Computed values

compound; symmetry; system; theory; remark; result
gaseous ReI5; -; name: rhenium pentaiodide; ωB97M-V without VV10//ωB97X-D3(BJ); not checked against measurements; mean electronic polarisability at zero frequency 34.9 Å3
reaction MoHCp(CO)3(g) + 5/2 HCHO(g) → Mo(s) + 5/2 C2H2(g) + 11/2 CO(g) + 3 H2(g); -; -; r2SCAN+rVV10//rev-vdW-DF2; this method missed its lab check, putting depositions too far uphill; "electronic reaction energy ΔEr 9.73 eV; reaction free energy at 200 °C with each gas at 1 bar 3.77 eV; reaction free energy at 300 °C with each gas at 1 bar 2.70 eV; reaction free energy at 400 °C with each gas at 1 bar 1.62 eV"
tungsten hemicarbide; #162; Cu solute, rich limits from the elemental reference phases or the onset of spontaneous vacancy formation, neglecting secondary compound phases; optB86b-vdW on r2SCAN geometries; the same calculation in r2SCAN missed its lab check; "equilibrium activation energy for diffusion by the W vacancy mechanism, relative to its most stable site (W-rich limit) 4.29 eV; equilibrium activation energy for diffusion by the W vacancy mechanism, relative to its most stable site (C-rich limit) 4.21 eV"
gaseous [V(SMe)4]2; -; -; ωB97M-V//PBE0-D3(BJ); a ground state's spin is unsure; ground-state 2S+1 3
the first transition state in the aqueous cleavage of the Ga-P bond of Ga(OH)2(H2O)-PH2 (a cluster model of GaP) by OH⁻; -; "1 further explicit water, etchant at 1 mol/L, hydrolysis; at this point: Ga-O forms and Ga-P breaks"; B3LYP-D4/C-PCM; -; "d(Ga–P) for the bond to the leaving group 3.287 Å; abs(ν_imag) 136 cm-1; Ga···O distance for the bond being formed 2.004 Å; forming bond–leaving group bond angle 69 degrees"
Si-Si oxidation in the Si(SiH3)2(OH)-SiH3 silicon cluster model by HOCl(aq); -; single-step oxidation in 1 M etchant, 3 extra water molecules treated explicitly; LC-ωPBE-D3(BJ)/SMD//B3LYP-D4; "this method missed its lab check; the change with temperature is unreliable"; log10 k (Eyring, per bond, k in s⁻¹, 80 °C, 1 M etchant) -1.1
OsI(g) + e⁻ → Os(g) + I⁻(g); -; -; CCSD(T)//ωB97X-D3(BJ); "not checked against measurements; includes a large, rough spin-orbit shift"; thermochemical threshold at 0 K -0.73 eV
pair of neutral K and Br atoms in vacuum; -; pair energy minus the sum of the isolated-atom energies, lowest state found; scalar-relativistic ωB97M-V; not checked against measurements; "interatomic potential at 1.8 Å 5.461 eV; interatomic potential at 2 Å 0.578 eV; interatomic potential at 2.2 Å -2.016 eV; interatomic potential at 2.4 Å -3.297 eV"
2H-tungsten(IV) selenide; #194; Al_W defect; HSE06; not checked against measurements; "ZPL position for electron capture by a center of charge 0 0.98 eV; structural relaxation energy after a defect of charge 0 captures an electron 0.05 eV; peak emission energy Eem for electron capture at charge 0 (if radiative) 0.93 eV; emission FWHM at room temperature for electron capture in charge state 0 0.12 eV"
Si/Ti-terminated Ti5Si3(0001) with adsorbed CH3C(CH3)O; -; -; optB88-vdW//rev-vdW-DF2; "the same calculation in rev-vdW-DF2 missed its lab check; the program warned about an electronic state"; "adsorption energy E_ads (negative = bound) -2.76 eV; energy of formation from CH4(g), H2O(g) and H2(g) 0.06 eV"
hydroxylated α-Al2O3(0001) surface with 15.3 bridging OH groups per nm²; -; "surface O atom (bonded to 2 Al, and to Hf of the adsorbate; accepting an H bond from O; 0.1 Å above the adsorbate-free surface's top heavy atom) beside the adsorbed product of the step O-H* + Hf(MeCp)2Me(OMe) → O-Hf(MeCp)2(OMe)* + CH4, surface concentration Γ = 0.73 nm⁻²"; r2SCAN+rVV10; the product may have lower forms; "shortest O–Al bond length 1.81 Å; longest O–Al bond length 1.91 Å; O–Hf bond length to the adsorbate 2.06 Å; hydrogen-bond distance to the H of the donor O–H group 2.23 Å"
Lu2AlSi2; #71; r2SCAN-optimized geometry with lattice parameters a < b < c; HSE06; -; "areal ballistic conductance for transport normal to the (001) plane 0.332 ×10¹⁵ S/m²; areal ballistic conductance for transport normal to the (100) plane 0.431 ×10¹⁵ S/m²; areal ballistic conductance for transport normal to the (010) plane 0.629 ×10¹⁵ S/m²; areal ballistic conductance for transport normal to the (110) plane 0.509 ×10¹⁵ S/m²; areal ballistic conductance for transport normal to the (101) plane 0.423 ×10¹⁵ S/m²; areal ballistic conductance for transport normal to the (011) plane 0.566 ×10¹⁵ S/m²"